Simulation summary

| Formula | Case | Functional | Remark | Strain energy E_strain relative to the zero-stress cell [meV per formula unit] | Average in-plane stress (tensile positive) [GPa] |
|---|---|---|---|---|---|
| Ruddlesden-Popper phase Ca4Zr3O10 | P21/c film in (001) orientation, strained -2% along both in-plane directions | LDA | not checked against measurements; the Ruddlesden-Popper cell can't hold tilts that may lower it | 234.6 | -6.4 |